[r2SCAN] ordered OsGe₀.₂₅Si₀.₇₅ (P2₁, no. 4): formation energy = -0.24 eV per atom